First-principles data

According to r2SCAN+D3(BJ)-ATM, CaZnO2 (R3m) (ordered R3m structure with 38% unlike-atom pairs) has a total energy with respect to the R-3m configuration with 25% unlike-atom pairs of -5.282 meV atom⁻¹.
At the MACE-MPA-0+D3(BJ) (machine-learned potential) level, ordered Mg0.5Zn0.5O (R-3m) (ordered R-3m structure with 50% unlike-atom pairs) shows a total energy with respect to the R-3m configuration with 25% unlike-atom pairs of -3.953 meV atom⁻¹.